Computed values

Formula & Symmetry & System & Theory & Remark & Result \\
\hline
GaAl3 & C2/m & +1.5% biaxial strain in the (001) plane & PET-OMAD-S (machine-learned potential) & - & ΔE vs. the undeformed cell 2.259 meV per atom; average in-plane normal stress (+ tensile, − compressive) 1.422 GPa \\
Ca2ZrNbO6 & I4/m & - & SevenNet-l3i5 (machine-learned potential) & - & lowest zone-center optical phonon frequency (negative if imaginary) -152.0 cm-1 \\
TaNbO5 & Pm & +2% biaxial strain in the (010) plane & CHGNet 0.3.0 (machine-learned potential) & - & atomic volume 15 Å^3/atom \\
Al3As2Sb & I-4m2 & +1.5% uniaxial strain along [001], other dimensions held & PBE+D3(BJ) & - & theoretical Eg 1.2 eV \\
GeBiSbTe4 & R3m & -1% biaxial strain in the (0001) plane & MACE-MPA-0 (machine-learned potential) & - & atomic volume 31 Å^3/atom \\
LaYAl2O6 & P4/mmm & - & PBEsol & - & single-crystal elastic constant C33 376.0 GPa; single-crystal elastic constant C44 153.2 GPa; Voigt-Reuss-Hill Poisson ratio ν_VRH 0.226; longitudinal sound speed in the polycrystalline material 8.098 km/s; transverse sound velocity vt of the polycrystalline aggregate 4.819 km/s; Debye temperature (elastic) 729.2 K \\
ordered Cd0.5Mg0.5Te & P3m1 & - & SevenNet-l3i5 (machine-learned potential) & - & formation enthalpy -0.7 eV/atom \\
PbAlAsSe & P4/mmm & on the lattice of SnAlAsSe & PBE & - & mean NN distance 2.831 Å; average distance from the Pb site to its 6 nearest neighbors 2.845 Å \\
Nb2MoSi6 & C222 & - & MACE-MPA-0 (machine-learned potential) & without LO-TO splitting & maximum zone-center phonon frequency (no LO-TO splitting) 396 cm-1 \\
GeSi2O6 & C2 & +4.5% shear strain between [010] and [100] & GW (G₀W₀@PBE) & - & theoretical Eg 7.8 eV \\
TiNbGe4 & F222 & -1.5% biaxial strain in the (001) plane & CHGNet 0.3.0 (machine-learned potential) & - & atomic volume 16 Å^3/atom \\
WP2 & Pa-3 & - & optB86b-vdW & - & electronic density of states near the Fermi level (within about 0.4 eV) 1.304 states/eV per atom \\